When the reaction Si-N + NH3 → Si-NH2 + H-N of one molecule with one Si-N bond in amorphous Si2N2O (at one 1.79 Å bond picked for a low transition state, with the attacked Si bonded to 4 N, and the leaving N to 3 Si at angles of 93° and 156° to the bond, in the product) is calculated with r2SCAN+rVV10 (remark: a learned potential made the glass), the QTAIM charge of the attacked Si center is 3.10 e, the QTAIM charge of the leaving N atom is -2.00 e, the Bader charge of the molecule-derived N is -1.64 e and the net atomic charge of the transferred H from Bader analysis is 0.45 e. When the reaction Ru(EtCp)2 → Ru(EtCp)* + EtCp* (Ru(EtCp)2 = bis(ethylcyclopentadienyl)ruthenium) at a full inhibitor layer of acetylacetone (enol) (bound by Hacac → C5H7O2* + ½ H2; 2.7 per nm²) on bare Co(0001) (1.47 nm² cell, gas at 10 Pa) is calculated with transition-state theory on optB88-vdW//r2SCAN+rVV10 (remark: not checked against measurements; from a constrained structure, not a true saddle; the final products' energy is unknown; with estimated vibrations), the base-10 logarithm of the per-site net rate in s⁻¹ at 150 °C, assuming no competing reactions is -49.3, the base-10 logarithm of the per-site net rate in s⁻¹ at 250 °C, assuming no competing reactions is -40.1 and the base-10 logarithm of the per-site net rate in s⁻¹ at 350 °C, assuming no competing reactions is -33.8. When the reaction Mo((CH3)3CN)2N* → Mo((CH3)3CN)2* + N* on Mo/N-terminated β-Mo2N(001) is calculated with RPBE//rev-vdW-DF2 (remark: this method puts whole depositions too far uphill; the program warned about an electronic state), the ΔEr (each adsorbed species calculated separately) is -0.59 eV. When the reaction Si-OH + HF → Si-F + H2O of one molecule with one Si-OH bond in amorphous SiO2 network averaging 1/6 OH group per Si atom (model stoichiometry Si36O75H6) (one representative site: d(Si–O) = 1.61 Å, ∠Si–O–H = 119°, attacked Si neighbors 4 O, leaving O neighbors 1 H + 1 Si) is calculated with r2SCAN+rVV10 (remark: the glass is a bond-switching model), the change in zero-point energy on forming the prereaction complex from the gas-phase molecule and the empty glass is 0.08 eV and the zero-point energy correction to the energy of reaction (from the gas-phase molecule and the empty glass, with the by-product released as free gas) is 0.01 eV. We ran scalar-relativistic CCSD(T) on an isolated pair of neutral S and Pb atoms (lowest electronic state found, classical scattering by the repulsive part of the potential, by centre-of-mass energy) (remark: not checked against measurements) and found that its momentum transfer cross-section σmt at a collision energy of 100 eV is 4.49 Å², its momentum transfer cross-section σmt at a collision energy of 300 eV is 2.76 Å², its momentum transfer cross-section σmt at a collision energy of 1000 eV is 1.49 Å² and its momentum transfer cross-section σmt at a collision energy of 3000 eV is 0.754 Å². When Ta(NH3)Br4* dissociation to Ta(NH2)Br4* + H* over ε-TaN(10-11) with N termination is calculated with harmonic transition-state theory on r2SCAN+rVV10//rev-vdW-DF2 (remark: the same calculation in rev-vdW-DF2 missed its lab check on barriers; a reactant or product has no intact minimum), the log₁₀ of the forward rate constant kf (s⁻¹) at 200 °C is 1.0, the log₁₀ of the forward rate constant kf (s⁻¹) at 300 °C is 3.1 and the log₁₀ of the forward rate constant kf (s⁻¹) at 400 °C is 4.5. We ran r2SCAN+rVV10 on the reaction [C2H6N]* + Ru(tmm)(CO)3 → [C2H6N]Ru(tmm)(CO)2* + CO (Ru(tmm)(CO)3 = tricarbonyl(trimethylenemethane)ruthenium) at a full inhibitor layer of bis(dimethylamino)dimethylsilane (bound by SiMe2(NMe2)2 → SiC4H12N* + C2H6N*; 1.1 per nm²) on clean (100)-oriented TiN surface (1.78 nm² surface unit cell) (remark: not checked against measurements; its electronic state is in doubt) and found that its ΔETS (vs. separated reactants) is 0.82 eV and its ETS − EIS, with the adsorbed state as initial state (IS) is 1.59 eV. When an unsupported 6-cation-layer (100) slab cleaved from ferroelectric o-Hf0.5Zr0.5O2 (Pca21) (polar c axis, layer-by-layer Hf/Zr ordering, 2 adsorbed HCl per face per 26 Å² surface unit cell) is calculated with HSE06 on r2SCAN+rVV10 geometries (remark: this method missed its lab check; sensitive to the arrangement of H; the k-mesh can miss a band edge), the bulk-based ionization potential (IP) of the positive polar face is 9.45 eV and the bulk-based ionization potential (IP) of the negative polar face is 9.69 eV. We ran r2SCAN-D4//ωB97X-D3(BJ) on dissociative ionization of gas-phase SiHI2 by electron impact to give SiI2⁺ + H + 2e⁻ (remark: not checked against measurements) and found that its thermodynamic threshold energy at 0 K is 10.74 eV. When the reaction H2* + Cl* → HCl* + H* on Si-terminated C49-TiSi2(021) (axes a < c < b) is calculated with harmonic transition-state theory on r2SCAN+rVV10//rev-vdW-DF2 (remark: the same calculation in rev-vdW-DF2 missed its lab check on barriers), the log10 k_fwd (s⁻¹ per site, unit coverages) at 200 °C is -5.5, the log10 k_fwd (s⁻¹ per site, unit coverages) at 300 °C is -2.9, the log10 k_fwd (s⁻¹ per site, unit coverages) at 400 °C is -1.0 and the log10 of the backward rate constant in site⁻¹ s⁻¹ at 300 °C and unit coverages is 7.1. When the reaction OH* + EtSH → SEt* + H2O (surface group's replacement) on hydroxylated wurtzite ZnO(0001) surface with a bridging OH density of 5.6 nm⁻² (surface cell area 1.08 nm²) is calculated with ωB97M-V//r2SCAN+rVV10 (remark: not checked against measurements; a higher saddle may lie on the way; the polar slab has an unscreened field; the product isn't quite the equation's; the saddle covers only a later part of the step), the activation barrier from the start of the path is 0.15 eV, the relative energy of the transition state (zero = separated reactants) is -1.61 eV, the energy barrier of the reverse surface reaction, from adsorbed products is 0.03 eV and the Ea,overall incl. desorption (largest energy increase from any state to a later one) is 1.10 eV. We ran scalar-relativistic PBE0 on an isolated pair of neutral Ti and Mo atoms (lowest electronic state found, head-on collision, by centre-of-mass energy) (remark: not checked against measurements) and found that its minimum approach distance at an energy of 1 eV is 1.591 angstrom, its minimum approach distance at an energy of 3 eV is 1.523 angstrom, its minimum approach distance at an energy of 10 eV is 1.389 angstrom, its minimum approach distance at an energy of 30 eV is 1.223 angstrom, its minimum approach distance at an energy of 100 eV is 1.003 angstrom and its minimum approach distance at an energy of 300 eV is 0.799 angstrom. We ran r2SCAN-D4//PBE0-D3(BJ) on gaseous MoOF4 (10 Pa in 100 Pa N2) (remark: not checked against measurements) and found that its log10 of the fraction of formula units in monomeric form at equilibrium at 100 °C is 0.0, its log10 of the fraction of formula units in monomeric form at equilibrium at 200 °C is 0.0, its log10 of the fraction of formula units in monomeric form at equilibrium at 300 °C is 0.0 and its log10 of the fraction of formula units in monomeric form at equilibrium at 400 °C is 0.0. When an ordered monolayer of the amine C6H7N (R-NH2 → RNH2*, R = phenyl) on adsorbate-free α-Al2O3(0001) is calculated with r2SCAN+rVV10 on rev-vdW-DF2 geometries (remark: this kind of calculation missed its lab check), the grafting density σ with minimum energy per molecule (σ = 2.56, 3.41 or 5.11) is 2.56 molecules/nm². We ran transition-state theory on RPBE with r2SCAN+rVV10's prefactor on a single Mo adatom on Zn-substituted Cu(100) (Zn in 1/4 of the top layer) (remark: not checked against measurements; the added element's arrangement is assumed) and found that its jump rate per path along the easiest diffusion direction at 25 °C is 11000 s⁻¹, its jump rate per path along the easiest diffusion direction at 100 °C is 540000 s⁻¹, its jump rate per path along the easiest diffusion direction at 250 °C is 4.5e+07 s⁻¹ and its jump rate per path along the easiest diffusion direction at 400 °C is 5.2e+08 s⁻¹. As measured, Si (Fd-3m) has a defect level below the conduction band of 0.62 eV (for Nb, donor, Nb implanted, junction space-charge techniques). We ran HISS on Nb on Si's site in diamond cubic Si [Fd-3m] (net spin 0 μB at charge +1 and 1 μB at charge 0) (remark: this method missed its lab check) and found that its (1+/0) donor level above the valence band is 0.31 eV and its (1+/0) donor level below the conduction band is 1.11 eV. We ran PBE0-D3(BJ)/SMD//B3LYP-D4 on the aqueous cleavage of the Ta-O bond of TaO(OH)2-OTaO(OH)2 (a cluster model of Ta2O5) by acetic acid (3 further explicit waters, etchant at 1 mol/L, a path on which the metal first binds the new group) (remark: this method missed its lab check; includes the metal's uptake of water; the metal may hold too few waters; forms with a further bridge, which can be much lower, were left out) and found that its G(product complex) − G(separated reactants) at 25 °C is -43.0 kJ/mol. When phosphorus incorporated on the gallium sublattice in α-gallium oxide (+2 charge state, 1 × 10²⁰ defects per cm³, at 300 K within the relaxation time approximation, excluding scattering by free carriers) is calculated with HSE06 (partly with r2SCAN force constants) + T-matrix and Boltzmann transport (remark: the same calculation in r2SCAN missed its lab check on dopants that give free carriers; the defect's scattering is probably a little low), the frequency below which phonons contribute 50% of κL is 2.5 THz and the MFP at the 50% point of the phonon thermal conductivity accumulation function is 60 nm. We ran r2SCAN+rVV10 on an unsupported (101) nanosheet comprising 3 cationic layers of t-ZrO2 (P42/nmc) (both surfaces with 4 × (2 F in place of one O) per 45 Å² cell each, indexed to a 3.6 Å × 3.6 Å × 5.2 Å cell) (remark: not checked against measurements; it may have no barrier to the lower form; only metastable) and found that its average bond length in cation layer 1 from the surface (averaged over both surfaces) is 2.082 angstrom and its average bond length in cation layer 2 from the surface (averaged over both surfaces) is 2.178 angstrom. When one CO2 molecule in amorphous SiOC (9 at.% C, no H, modeled as Si42C10O64) (static, min.-energy site, 1 cell, d(center–nearest atom) = 2.9 Å in pristine glass, min. contact d(C···O) = 2.88 Å) is calculated with r2SCAN+rVV10 (remark: the glass is a bond-switching model; for the intact gas, which may also react with the glass), the harmonic vibrational frequency of the guest's highest mode with the glass atoms frozen is 2410 1/cm, the 2nd highest harmonic eigenfrequency of the guest with the glass immobilised is 1350 1/cm, the 3rd highest harmonic vibrational wavenumber of the guest in the rigid glass is 640 1/cm, the 4th highest harmonic frequency of the guest (host atoms fixed) is 640 1/cm, the 5th highest harmonic frequency of the guest (host atoms fixed) is 110 1/cm and the 6th highest harmonic frequency of the guest (host atoms fixed) is 100 1/cm. When the gas-phase reaction SiH3(NHEt) → SiH4 + HN=CHMe is calculated with ωB97M-V//PBE0-D3(BJ) (remark: not checked against measurements), the enthalpy of activation at 298 K (one step) is 314.2 kJ/mol, the one-step Gibbs energy of the transition state relative to the reactants at 298 K and 1 bar is 319 kJ/mol, the one-step Gibbs energy of the transition state relative to the reactants at 500 K and 1 bar is 321 kJ/mol and the one-step Gibbs energy of the transition state relative to the reactants at 700 K and 1 bar is 324 kJ/mol. We ran ωB97M-V//ωB97X-D3(BJ) on the gas-phase dissociation Mo(MeCp)⁺ → Mo + MeCp⁺ (remark: not checked against measurements; a ground state's spin is unsure) and found that its reaction energy for dissociation at 0 K is 4.69 eV. We ran r2SCAN-D4//PBE0-D3(BJ) on the gas-phase reaction Al(CH3CH(CH2)CH3)I2 → AlI2 + CH3CH(CH2)CH3 (remark: not checked against measurements) and found that its ΔH_298K of reaction is 287.8 kJ/mol. We ran harmonic transition-state theory on optB88-vdW//rev-vdW-DF2 on the reaction of adsorbed cyclo[CCCH2CH2CHCHCHCH2] with adsorbed O to adsorbed cyclo[CCCH2CH2CCHCHCH2] and OH on Rh(211) (remark: the same calculation in rev-vdW-DF2 missed its lab check on barriers) and found that its log10 k_fwd (s⁻¹ per site, unit coverages) at 200 °C is -4.7, its log10 k_fwd (s⁻¹ per site, unit coverages) at 300 °C is -1.7, its log10 k_fwd (s⁻¹ per site, unit coverages) at 400 °C is 0.4 and its log10 of the backward rate constant in site⁻¹ s⁻¹ at 300 °C and unit coverages is 0.0.